First-principles data

- wurtzite gallium nitride, nearest-neighbor Fe_Ga–H_i pair, charge 0, spin 2, about Cs symmetry, nucleus: Ga with 4 N at 1.92 to 1.96 Å, 3.4 Å from the atom with the most spin: DD-PBE0 on HSE06 geometries (remark: the isotropic part lacks core polarization) Fermi contact term for ⁶⁹Ga 12.5 MHz, anisotropic part (A∥ − a_iso)/2 of the ⁶⁹Ga hyperfine interaction 1.20 MHz
- amorphous Al2O3 with 7.2 OH/nm², reaction [C4H12NSi]* + Ru(tmm)(CO)3 → [C4H12NSi]Ru(tmm)(CO)2* + CO (Ru(tmm)(CO)3 = tricarbonyl(trimethylenemethane)ruthenium) at a full inhibitor layer of bis(dimethylamino)dimethylsilane (bound by SiMe2(NMe2)2 + H* → SiC4H12N* + C2H7N; 1.8 per nm²), 1.11 nm² supercell, gas pressure 10 Pa: transition-state theory on HSE06-D3(BJ)//r2SCAN+rVV10 (remark: not checked against measurements; an unconfirmed saddle; one patch of a glass that a learned potential made; the slab has a lower form; with estimated vibrations) common logarithm of the net per-site reaction rate in s⁻¹ at 150 °C, competition from other reactions ignored -20.4, common logarithm of the net per-site reaction rate in s⁻¹ at 250 °C, competition from other reactions ignored -16.8, common logarithm of the net per-site reaction rate in s⁻¹ at 350 °C, competition from other reactions ignored -14.4
- the reaction Ru(C2H5)Cp(CO)2* → Ru(CH3CH)Cp(CO)2* + H* on Ru(10-15): harmonic transition-state theory on r2SCAN+rVV10//rev-vdW-DF2 (remark: the same calculation in rev-vdW-DF2 missed its lab check on barriers) log10(k1/s⁻¹), forward step, T = 200 °C 6.1, log10(k1/s⁻¹), forward step, T = 300 °C 7.3, log10(k1/s⁻¹), forward step, T = 400 °C 8.2, log10(k_rev/s⁻¹) at 300 °C, per site at unit coverages -1.2, log10 of the reaction probability per incident gas molecule at 300 °C 0.0
- wurtzite ZnO (P63mc), N on O's site next to a vacancy of Zn, charge -2, spin 1/2, about Cs symmetry, nucleus: N with 3 Zn at 1.90 to 1.91 Å, part of the defect and with the most spin: HSE ¹⁴N A-tensor eigenvalue of smallest magnitude -3.49 MHz, ¹⁴N HFC principal value Aii (second largest in magnitude) -3.67 MHz, A(¹⁴N) principal value (largest in magnitude) 114 MHz, core-polarization contribution to the ¹⁴N isotropic hyperfine coupling constant -40.4 MHz
- electron-attachment-induced cleavage of vapor-phase HfCl3 into neutral HfCl2 and the atomic chlorine anion: PBE0-D3(BJ)//ωB97X-D3(BJ) (remark: not checked against measurements) minimum energy thermochemically required for the reaction at 0 K 1.72 eV
- Ca1 Mg1 Pd1 (Pnma), crystal structure from r2SCAN, cell edges b, a, c in order of increasing length: r²SCAN mean Fermi velocity vF 6.95 ×10⁵ m/s
- gas-phase dissociative ionization e⁻ + GaCl2(dmp) → GaCl(dmp)⁺ + Cl + 2 e⁻, dmp: 3-dimethylaminopropyl: PBE0-D3(BJ)//ωB97X-D3(BJ) (remark: not checked against measurements) minimum energy thermochemically required for the reaction at 0 K 10.16 eV
- gas-phase dissociative electron attachment e⁻ + WCl5(OEt) → WCl5 + OEt⁻: PBE0-D3(BJ)//ωB97X-D3(BJ) (remark: not checked against measurements) minimum energy thermochemically required for the reaction at 0 K 1.26 eV
- W at the Σ5 (001) twist grain boundary in bcc Mo, substituting for Mo, 1.01 solute atoms per nm²: r2SCAN + Landauer transport (remark: this method missed its lab check on pure metals' clean boundaries; the solute hardly binds there; the solute's site lies off the boundary plane; may not be converged) solute-induced increase in specific grain boundary resistance 0.010 fΩ m², areal resistance 1.12 fΩ m², R̄ 58.1 %, conductance per area from the Landauer formula 0.5180 ×10¹⁵ S/m²
- Cu1 Pd1 (Pm-3m), slip by 1/2[1-11] on the (110) plane: PBEsol on r2SCAN geometries (remark: not checked against measurements) γ_usf, relaxed parallel as well as perpendicular to the slip plane 474 mJ/m²
- the aqueous reaction HOCl + Si(OH)(SiH3)3 → HCl + Si(OH)(SiH3)2(OSiH3), undissociated molecules at 1 mol/L in pure water, no explicit solvent: DLPNO-CCSD(T)/CBS//B3LYP-D4 plus ωB97M-V/SMD solvation (remark: checked against only a few measurements) ΔG of reaction (25 °C) -435.2 kJ mol⁻¹
- BaTiO3 (perovskite, 8 f.u. cell, 1 Si in place of Ti), R3m, cell relaxed at zero pressure, pseudocubic frame with a ≤ b ≤ c: LDA (remark: not checked against measurements; functionals give different space groups; includes local shifts around the defects) mean Ti polar displacement ⟨ua⟩ 0.063 Å, average Ti polar off-centering along b 0.063 Å, mean Ti polar displacement ⟨uc⟩ 0.063 Å
- nickel monosilicide (Pnma), Cr_Ni: r2SCAN + defect scattering theory (remark: not checked against measurements; it's magnetic in only some functionals) average residual resistivity per at.% over crystal directions, dilute limit 21.9 μΩ cm per at.%, specific residual resistivity along the a axis (dilute limit) 20.4 μΩ cm per at.%, specific residual resistivity along the b axis (dilute limit) 20.9 μΩ cm per at.%, dilute-limit defect resistivity per at.% for current along c 24.6 μΩ cm per at.%
- gas-phase reaction PdMe2(tmeda) → PdMe2 + tmeda, tmeda: tetramethylethylenediamine: PBE0-D3(BJ) (remark: not checked against measurements) bond dissociation enthalpy (BDE) at 298 K 167.2 kJ mol⁻¹, entropy of reaction at 298 K and 1 bar 207 J/(mol K)
- gas-phase reaction Si(nBu)F3 → SiHF3 + C4H8, C4H8: 1-butene: r2SCAN-D4//PBE0-D3(BJ) (remark: not checked against measurements) ΔH_298K for the reaction 139.9 kJ mol⁻¹
- aqueous cleavage of the Ge-O bond of Ge(OH)3-OSiH3 (a cluster model of SiGe's oxide) by HO2⁻ (keeping its O-O bond), 3 extra explicit H2O, [etchant] = 1 M, associative pathway: ωB97M-V/SMD//B3LYP-D4 (remark: this method missed its lab check) Eel(reactant complex) − Eel(separated reactants) -79.8 kJ mol⁻¹, ΔE‡_el (separated reactants → TS1, Ge-O bond formation) -57.7 kJ mol⁻¹, E_elec rel. to isolated reactants (INT, adduct) -99.6 kJ mol⁻¹, Eel(TS2, Ge–O cleavage) − Eel(separated reactants) -52.5 kJ mol⁻¹, electronic energy of the exit-channel complex relative to the separated-reactant asymptote -69.0 kJ mol⁻¹